GGA-PBEsol gives SrPd2Ga (Pmmn) a volume of 21.4 Å³ per atom.
rVV10 gives a 2D sheet of SiS2 (bilayer, 180° twist, S on top of S) an interlayer binding energy Eb of the two sheets of 0.239 J m⁻².
r²SCAN predicts that Nb3Hf3Si2 (R-3) (superlattice with a 2 + 2 repeat) has a formation energy of -0.33 eV/atom.
SevenNet-l3i5 (machine-learned potential) predicts that Ni2PdCo (R-3m) has a bulk modulus K of 276 GPa.
SevenNet-0 (machine-learned potential) gives ordered CrHf0.5Zr0.5TaC3 (Pmm2) (superlattice with a 1 + 1 repeat) a volume of 11.1 Å³ per atom.
HSE gives Y2CSe (R3m) a volume of 20.1 Å³ per atom.
r²SCAN gives LuYGe2 (Pbcm) (superlattice with a 2 + 2 repeat) a mean Lu–neighbor distance (7 nearest neighbors) of 2.969 Å.
r²SCAN predicts that RuOsN4 (Pmn21) (superlattice with a 2 + 2 repeat) has a bulk modulus K of 348 GPa.
r²SCAN gives CoFeRu4Sc6 (P4/mmm) (superlattice with a 1 + 1 repeat) (remark: doubtful: it includes the strain energy of another functional's geometry) a formation energy of -0.42 eV/atom.
GGA-PBEsol gives ordered Ba0.5Sr0.5Ni3 (R-3m) (superlattice with a 2 + 2 repeat) (remark: doubtful: differences from other cells or methods may come from unequal k-meshes, smearings or other settings) a mean Ba–neighbor distance (2 nearest neighbors) of 2.860 Å and a mean Sr–neighbor distance (2 nearest neighbors) of 2.795 Å.
r²SCAN predicts that SnPbSb2O4Cl2 (Amm2) has an effective mass of electrons of 0.38 m₀.
MACE-MPA-0 (machine-learned potential) predicts that ordered Ga0.5Al0.5P0.75Sb0.25 (P3m1) has a bulk modulus K of 77 GPa.
r²SCAN gives AlMgB4 (P6/mmm) (superlattice with a 2 + 2 repeat) a volume of 8.9 Å³ per atom.
HSE predicts that Ba4SbBiO (I4mm) has a formation energy of -1.66 eV/atom.
r²SCAN gives Zn2FeMnZr4 (Pmma) (superlattice with a 2 + 2 repeat) an average DOS within approximately ±0.4 eV of the Fermi level of 0.581 states/eV per atom.
r²SCAN predicts that CoCuPtAl2 (Pmn21) (2 + 2 superlattice) has a calculated density of 9.453 g/cc, an average nearest-neighbour interatomic distance of 2.464 Å, a cell length a of 2.782 Å, a b of 7.075 Å, a unit cell dimension c of 13.26 Å and a mean Cu–neighbor distance (12 nearest neighbors) of 2.653 Å.
SG4 predicts that Zn2Ti4ON (Amm2) (superlattice with a 1 + 1 repeat) has a theoretical VBM–CBM gap of 0.00 eV.
GGA-PBEsol predicts that Ga3P2As (I-4m2) has an effective mass of electrons of 0.10 m₀.
PET-OMat-S (machine-learned potential) predicts that Ga2Pt2Rh (Cmmm) has an elastic-constant Debye temperature TD of 206.9 K.
SCAN gives Zr2SiGe (Pmc21) (1 + 1 superlattice) (remark: doubtful: it includes the strain energy of another functional's geometry) a formation energy of -0.93 eV/atom.
r²SCAN predicts that Al2InNAsP (Pm) (superlattice with a 1 + 1 repeat) has a volume of 19.4 Å³ per atom.
r²SCAN gives BiInCdSe (R3m) a volume of 33.8 Å³ per atom.
PET-MAD-S 1.6 (machine-learned potential) predicts that TiTaSi (P4/mbm) (superlattice with a 1 + 1 repeat) has a formation energy of -0.70 eV/atom.
GGA-PBEsol gives Fe3Mn3Ge2 (Pmmn) (superlattice with a 2 + 2 repeat) (remark: doubtful) a magnetization M of 0.69 μB/atom.